{"compound": "hafnium(IV) oxide", "space_group": "#29", "system": "Al dopant on a Hf site (AlHf), charge 0, spin 1/2, about C1 symmetry, nucleus: O with 3 Hf at 2.02 to 2.10 Å, 2.8 Å from the atom with the most spin", "method": "PBEsol on HSE06 geometries", "remark": "a lower, rearranged state exists; the electron may be partly the host's own", "¹⁷O A_iso [MHz]": -1.50, "¹⁷O anisotropic HFCC A_aniso (A∥ = A_iso + 2A_aniso) [MHz]": -3.55, "CQ(¹⁷O) [MHz]": -0.98, "spin-up minus spin-down electron count in the atom's Voronoi cell [electrons]": 0.021}
{"compound": "α-quartz SiO2", "space_group": "P3221", "system": "interstitial F next to interstitial H, charge +1, spin 1/2, about C1 symmetry, nucleus: O with 2 Si at 1.60 to 1.63 Å, 2.45 Å from the atom with the most spin", "method": "r2SCAN on HSE06 geometries", "remark": "HSE06, which gave the structure, may spread the hole too far; in a test radical the isotropic part was over 25% off the all-electron value", "¹⁷O A_iso [MHz]": -5.07, "¹⁷O anisotropic HFCC A_aniso (A∥ = A_iso + 2A_aniso) [MHz]": -14.4}